DFT results

We ran r²SCAN on an interstitial manganese atom in CTa (Fm3̄m) (remark: not checked against measurements) and found that its heat of solution of Mn from bulk manganese is 6.13 eV.
We ran r²SCAN+rVV10 on one HF molecule in amorphous hydrogenated silicon carbonitride (a-SiCN:H) containing 21 at.% hydrogen (Si₄₆N₃₂C₂₆H₂₈ model) (at one cell's lowest site, centred 2.26 Å from the nearest atom of the undisturbed glass, closest contact H to N 1.64 Å) (remark: not checked against measurements; the glass is a bond-switching model; for the intact gas, which may also react with the glass) and found that its solution energy (relative to the free gas, negative if bound) is -0.71 eV and its zero-point energy correction to the solution energy is 0.06 eV.